At the HISS level, C_La in A-type lanthanum sesquioxide (total spin moment of 2 μB in the -3 charge state and 1 μB in the -4 charge state) (remark: the same atoms are lower as another defect; this method missed its lab check) shows a transition level ε(3-/4-) measured from the VBM of 4.97 eV and a transition level ε(3-/4-) measured down from the CBM of 0.92 eV.

At the ωB97X-D3(BJ) level, the transition state of the gas-phase ligand exchange Rh(C2H4)2(acac) + SiH3N(CH3)2 → Rh(N(CH3)2)(C2H4)2 + SiH3OC(CH3)(CHC(CH3)(O)) (singlet path, step 1 of 2; acac: acetylacetonate) shows a scissile Rh–O bond distance of 2.31 Å, a bond order (Mayer) of the Rh–O bond broken on going from reactants to products of 0.35, a scissile Si–N bond distance of 1.97 Å, a bond order (Mayer) of the Si–N bond broken on going from reactants to products of 0.65, a rhodium–nitrogen distance for the bond that the reaction forms of 2.10 Å and a MBO of the Rh–N bond that forms in the reaction of 0.38.

According to r2SCAN meta-GGA, an In atom (bonded to 5 O and 1 H; to 6 O without the defect; 1.95 Å from the defect) at an O vacancy holding one H (charge +1; as H on metal; the missing O was bonded to 3 In; nearest metals In at 2.1 Å, In at 2.2 Å, In at 2.3 Å, In at 3.1 Å and In at 3.2 Å) in amorphous In2O3 (remark: such values missed their lab check, which had only other elements; a learned potential made the glass; the sign means little, as η is near 1) has a ¹¹⁵In quadrupolar coupling constant C_Q of -89 MHz and an EFG asymmetry parameter η of 0.97.

According to DD-r2SCAN, Mn on Mg's site in MgO in Fm-3m (net spin 4 μB at charge +1 and 5 μB at charge 0) (remark: from an extrapolated curve; such barriers missed their lab check, and real ones can be far lower) has a ΔE_b for hole capture, q = 0 (classical, from potential energy curves along the configuration coordinate) of 0.53 eV.

At the r2SCAN meta-GGA level, an O atom (bonded to 2 In and 2 Zn; 3.13 Å from the defect) at interstitial H (charge -1; as a hydroxyl; nearest metals In at 2.6 Å, In at 2.7 Å, In at 2.8 Å, Zn at 3.2 Å and In at 3.2 Å) in amorphous oxide with a metal composition of In:Ga:Zn = 4:1:1 (remark: not checked against measurements; a learned potential made the glass; it may ionize in a larger cell; metals trap two of the electrons, and in HSE06 such forms are almost never as stable as charge +1; without the cell's charged background, about 0.2 eV higher per unit of positive charge; with the core hole its sign may differ) shows an initial-state contribution to the O 1s binding energy shift from the average over O atoms in the defect-free film of 0.27 eV and an initial-state ΔBE(O 1s) vs. the same atom without the defect of 0.09 eV.

According to HSE06 hybrid DFT, Ru_i in alpha-aluminum(III) oxide (0 charge state, S = 1, near-S6 symmetry) (remark: the ground state is unsure) has a sum of Al atomic spin populations of -0.02 electrons, a sum of O atomic spin populations of 0.41 electrons and a sum of Ru atomic spin populations of 1.60 electrons.

According to HSE06+D3(BJ)//r2SCAN+rVV10, Fe_6 on Si(111) terminated with 1 ML CH3, counted as one CH3 per top Si atom (without surface reaction) (remark: the same calculation in r2SCAN+rVV10 missed its lab check; may include a change of the surface itself; an atom lies within the surface; the lowest form lies wholly beneath the top layer; rests on an intact structure that is metastable against reacting with the surface; the program warned about an electronic state; the flat form may be barely stable, or a saddle; its magnetic state differs between methods; the flat form isn't level) has an E_upright/heaped − E_flat of 0.29 eV.

At the HSE06 hybrid DFT level, Al_i in aluminium nitride (total spin moment of 0 μB in the +1 charge state and 1 μB in the 0 charge state) (remark: such energies were too low in their lab check) shows a vertical electron photoionization energy of the defect in charge state 0 of 1.53 eV and an E_em^vert (h⁺ capture, initial q = 0) of 4.06 eV.